Formula  Case  Functional  Remark  Result
amorphous SiO2 with 4.1 OH per nm²  O atom (bonded to O and Si of the surface) of adsorbed atomic O, coverage 0.69 per nm²  r2SCAN on r2SCAN+rVV10 geometries  one small patch, and a learned potential made the glass; the surface is metastable, as it has a lower form; a bond of the surface opens  initial-state Bader charge of O (no core hole) -0.81 e
hydroxylated α-Al2O3(0001), with 15.3 bridging OH per nm²  surface O atom (bonded to H and 2 Al, and to Al of the adsorbate; 0.1 Å above the adsorbate-free surface's top heavy atom) beside the adsorbed product of the step O-H* + O-AlMeCl* → (O)2AlCl* + CH4 (earlier: AlMe2Cl monomer binds at O-H and loses Me as CH4), coverage 0.73 per nm²  r2SCAN on r2SCAN+rVV10 geometries  the product may have lower forms  initial-state Bader charge of O (no core hole) -1.52 e; atoms-in-molecules (AIM) charge on O with the core vacancy present and its charge counted -1.11 e
hydroxylated m-HfO2(001) slab with 7.6 bridge-bonded OH per nm² of surface  surface O atom (bonded to 2 Hf, and to Hf of the adsorbate; 0.6 Å below the adsorbate-free surface's top heavy atom; one of 2 alike) beside the adsorbed product of the step O-H* + Hf(NEtMe)4 → O-Hf(NEtMe)3* + HNEtMe, adsorbed at an areal density of 0.95/nm²  r2SCAN on r2SCAN+rVV10 geometries  the product may have lower forms  initial-state Bader charge of O (no core hole) -1.32 e; atoms-in-molecules (AIM) charge on O with the core vacancy present and its charge counted -0.80 e; range of initial-state O 1s core-level shifts among like atoms (max − min) 0.27 eV